CaSn4Te5 (space group I4/mmm) by r2SCAN+rVV10 => volume 32 Å³ per atom
magnesium peroxide (space group Pnnm) by DFT-r2SCAN => density 3.25 g/cm³, energy above competing phases 148 meV/atom, cohesive energy 4.31 eV/atom; vs experimental value: MgO2 (Pa-3): density 3.3 g/cm³, cohesive energy 303.6 kcal/mol (single crystal, atomization enthalpy at 298.15 K)
berlinite (aluminum phosphate), (01-11) surface by DFT-r2SCAN => surface energy 1.2 J/m²
Rh4AgIn5 (space group R-3m) by DFT-r2SCAN => density 10.31 g/cm³, energy above competing phases 22 meV/atom, cohesive energy 4.08 eV/atom, states at Fermi level 0.30 per eV per atom
PtGeO4(130) slab (space group Cmmm) by DFT-r2SCAN => surface energy 1.6 J/m²
Ru3OsGa4Al4 (space group P3212) by DFT-r2SCAN => shear modulus 113 GPa, Young's modulus 282 GPa
Y3CS (space group C2) by DFT-PBEsol => density 4.82 g/cm³, energy above competing phases 35 meV/atom, states at Fermi level 0.44 per eV per atom
ZnAu2O4 (space group C2/m) by DFT-HSE06 => calculated least direct gap 2.60 eV
KMnTe3 (space group P-1) by r2SCAN+rVV10 => largest atomic moment 3.93 μB, magnetisation 0.00 T, size of the spin polarisation at Fermi level 0.00 %, lead of parallel spins over the best other order -138 meV per magnetic atom
ReB2-type WB2 (space group P63/mmc) by optB86b-vdW => formation energy -0.4 eV per atom
Ta5Sn2Ge (space group I4/mcm) by r2SCAN, with independent particles => film's extinction coefficient k at 193 nm 2.17, film's refractive index n at 193 nm 2.20, thickness for an optical density of 3 at 193 nm 48 nm
sodium niobate (space group Cmc2_1) by r2SCANh (remark: without LO-TO splitting) => highest zone-center phonon 870 cm⁻¹
Co2OsGe4 (space group I4_1/a) by DFT-r2SCAN => volume 14 Å³ per atom
RbAuZn2 (space group R3m) by DFT-r2SCAN => formation energy -0.2 eV per atom
CaAu2Si2 (space group I4/mmm) by r2SCAN+rVV10 => density 8.73 g/cm³, energy above competing phases -12 meV/atom, cohesive energy 4.40 eV/atom, states at Fermi level 0.25 per eV per atom
Hg2VO3 (space group P-1) by DFT-r2SCAN => bulk modulus 37 GPa